* magnesium tin nitride in P3m1, under biaxial strain of -3% in the (0001) plane: PBE lattice constant a 3.349 Å, lattice constant c 5.700 Å, density 5.129 g/cm³, mean distance to the nearest neighbour 2.042 Å, shortest distance from Sn to its first shell of neighbours 2.000 Å, longest distance from Sn to its first shell of neighbours 2.128 Å
* LuNbO2Se2 in P-4m2: LDA lattice constant a 3.515 Å, lattice constant c 8.920 Å, density 6.897 g/cm³, mean distance to the nearest neighbour 2.243 Å, shortest distance from Se to its first shell of neighbours 2.423 Å, longest distance from Se to its first shell of neighbours 2.423 Å
* Nb2Ti3W3N8 in P3m1: r2SCAN lattice constant a 2.893 Å, lattice constant c 22.50 Å, density 10.11 g/cm³, mean distance to the nearest neighbour 2.160 Å, shortest distance from W to its first shell of neighbours 2.135 Å, longest distance from W to its first shell of neighbours 2.185 Å
* Ca2VO3F in P4/nmm: PBE+U lattice constant a 3.898 Å, lattice constant c 12.22 Å